First-principles data

A sheet of Sn3Se2S2O2 was studied in GGA-PBEsol, where its E_mix (reference: Sn₃Se₄S₂ and Sn₃S₂O₄ sheets of the same type) equals 24.54 meV per atom.
A 2D sheet of Sn₃SeS₂O₃ was studied in r2SCAN+D3(BJ), where its E_mix (reference: Sn₃Se₄S₂ and Sn₃S₂O₄ sheets of the same type) equals 50.81 meV per atom.